SrCaSn (Pnma, No. 62) by r2SCAN+rVV10 -> density ρ 3.95 g/cm^3, ΔE vs. competing phases -36 meV atom⁻¹, cohesive energy per atom 3.35 eV atom⁻¹
Mn2CoGe (Imm2, No. 44) by DFT (r2SCAN) -> density ρ 7.63 g/cm^3, ΔE vs. competing phases 92 meV atom⁻¹, cohesive energy per atom 3.89 eV atom⁻¹, density of states at the Fermi energy 0.56 per eV per atom
FeCo5 (P-3m1, No. 164) by DFT (r2SCAN) -> density ρ 8.73 g/cm^3, ΔE vs. competing phases 9 meV atom⁻¹, cohesive energy per atom 4.78 eV atom⁻¹, density of states at the Fermi energy 0.76 per eV per atom
ZnFeO4 (P2/c, No. 13) by DFT (r2SCAN) -> density ρ 5.24 g/cm^3, ΔE vs. competing phases 196 meV atom⁻¹, cohesive energy per atom 3.98 eV atom⁻¹
CaLa2Se4 (I-42d, No. 122) by r2SCAN+rVV10 -> density ρ 5.75 g/cm^3, ΔE vs. competing phases 6 meV atom⁻¹, cohesive energy per atom 5.41 eV atom⁻¹
ScV3O9 (C2/c, No. 15) by r2SCAN+U -> density ρ 2.65 g/cm^3, ΔE vs. competing phases -2 meV atom⁻¹
V3C (P6322, No. 182) by DFT (r2SCAN) -> density ρ 5.86 g/cm^3, ΔE vs. competing phases 111 meV atom⁻¹, cohesive energy per atom 5.73 eV atom⁻¹, density of states at the Fermi energy 0.76 per eV per atom
In5SnSb3Te (P1, No. 1) by r2SCAN+rVV10 -> density ρ 5.59 g/cm^3, ΔE vs. competing phases 11 meV atom⁻¹, cohesive energy per atom 2.94 eV atom⁻¹
Nd2RhCu (P21/m, No. 11) by DFT (r2SCAN) -> density ρ 8.15 g/cm^3, ΔE vs. competing phases -12 meV atom⁻¹, density of states at the Fermi energy 0.69 per eV per atom
Sr3Rh4Si4 (I-43m, No. 217) by DFT (r2SCAN) -> density ρ 6.04 g/cm^3, ΔE vs. competing phases 42 meV atom⁻¹, cohesive energy per atom 5.02 eV atom⁻¹, density of states at the Fermi energy 0.39 per eV per atom
GdI2Br (C2/m) by DFT (r2SCAN) -> density ρ 4.52 g/cm^3, ΔE vs. competing phases 4 meV atom⁻¹, cohesive energy per atom 3.75 eV atom⁻¹
Pd6CuTe (C2/m, No. 12) by DFT (r2SCAN) -> density ρ 11.21 g/cm^3, ΔE vs. competing phases 31 meV atom⁻¹, cohesive energy per atom 4.00 eV atom⁻¹, density of states at the Fermi energy 0.42 per eV per atom
GdCuSb2 (P4/nmm) by DFT (r2SCAN) -> density ρ 8.31 g/cm^3, ΔE vs. competing phases -7 meV atom⁻¹, cohesive energy per atom 3.95 eV atom⁻¹, density of states at the Fermi energy 0.31 per eV per atom
ilmenite AgSbO3 (R-3) by DFT (r2SCAN) -> density ρ 6.67 g/cm^3, ΔE vs. competing phases 19 meV atom⁻¹, cohesive energy per atom 3.92 eV atom⁻¹
TaZn3 (Pm-3m, No. 221) by DFT (r2SCAN) -> density ρ 10.66 g/cm^3, ΔE vs. competing phases 14 meV atom⁻¹, cohesive energy per atom 3.20 eV atom⁻¹, density of states at the Fermi energy 0.29 per eV per atom
Nd2GeBr2 (P-3m1, No. 164) by HSE06+D3 -> density ρ 5.74 g/cm^3, ΔE vs. competing phases -3 meV atom⁻¹
Pb3(BO3)2 (C2/m, No. 12) by DFT (r2SCAN) -> density ρ 7.27 g/cm^3, ΔE vs. competing phases 23 meV atom⁻¹, cohesive energy per atom 5.33 eV atom⁻¹
Sc3PS2 (Immm, No. 71) by DFT (r2SCAN) -> density ρ 3.52 g/cm^3, ΔE vs. competing phases -5 meV atom⁻¹, cohesive energy per atom 5.58 eV atom⁻¹, density of states at the Fermi energy 0.42 per eV per atom
HgZn2Se3 (Cc, No. 9) by r2SCAN+rVV10 -> density ρ 6.44 g/cm^3, ΔE vs. competing phases 15 meV atom⁻¹, cohesive energy per atom 2.64 eV atom⁻¹
D023-ZrGa3 by vdW-DF-cx -> density ρ 7.38 g/cm^3, ΔE vs. competing phases -66 meV atom⁻¹, density of states at the Fermi energy 0.24 per eV per atom
NaSrDyWO6 (F-43m) by r2SCAN+rVV10 -> density ρ 6.62 g/cm^3, ΔE vs. competing phases 82 meV atom⁻¹
Sc4Co3Ru (P4/mmm, No. 123) by DFT (r2SCAN) -> density ρ 6.03 g/cm^3, ΔE vs. competing phases 5 meV atom⁻¹, cohesive energy per atom 4.94 eV atom⁻¹, density of states at the Fermi energy 0.37 per eV per atom
OsAl3 (P63/mmc, No. 194) by DFT (r2SCAN) -> density ρ 7.31 g/cm^3, ΔE vs. competing phases 5 meV atom⁻¹, cohesive energy per atom 5.24 eV atom⁻¹, density of states at the Fermi energy 0.24 per eV per atom
Ag2ZnSnTe4 (I-4) by DFT (r2SCAN) -> density ρ 5.87 g/cm^3, ΔE vs. competing phases -11 meV atom⁻¹, cohesive energy per atom 2.72 eV atom⁻¹
Ca3V2Si3O12 (Ia-3d) by r2SCAN+U -> density ρ 3.76 g/cm^3, ΔE vs. competing phases -34 meV atom⁻¹ [lab value: density = 3.765 g/cm³ (goldmanite, X-ray)]
InTe2 (Cmcm) by DFT (r2SCAN) -> density ρ 6.48 g/cm^3, ΔE vs. competing phases 95 meV atom⁻¹, cohesive energy per atom 2.60 eV atom⁻¹, density of states at the Fermi energy 0.19 per eV per atom
Li2SiSe3 (Cc, No. 9) by r2SCAN+rVV10 -> density ρ 3.43 g/cm^3, ΔE vs. competing phases 3 meV atom⁻¹, cohesive energy per atom 3.69 eV atom⁻¹
Ca10As4O3 (I4/mmm, No. 139) by r2SCAN+rVV10 -> density ρ 3.47 g/cm^3, ΔE vs. competing phases 130 meV atom⁻¹, cohesive energy per atom 4.41 eV atom⁻¹, density of states at the Fermi energy 0.37 per eV per atom
Ba2SrMoO6 (P21/c, No. 14) by DFT (r2SCAN) -> density ρ 5.83 g/cm^3, ΔE vs. competing phases -16 meV atom⁻¹, cohesive energy per atom 5.72 eV atom⁻¹
olivine MnFeSiO4 by r2SCAN+U -> density ρ 4.27 g/cm^3, ΔE vs. competing phases 8 meV atom⁻¹ [lab value: density = 4.249 g/cm³ (olivine, 298 K, X-ray diffraction)]
TbFeAl (Amm2, No. 38) by DFT (r2SCAN) -> density ρ 7.23 g/cm^3, ΔE vs. competing phases 50 meV atom⁻¹, density of states at the Fermi energy 0.61 per eV per atom
Ti3Al2 (R-3m) by DFT (r2SCAN) -> density ρ 3.98 g/cm^3, ΔE vs. competing phases 32 meV atom⁻¹, cohesive energy per atom 4.60 eV atom⁻¹, density of states at the Fermi energy 0.51 per eV per atom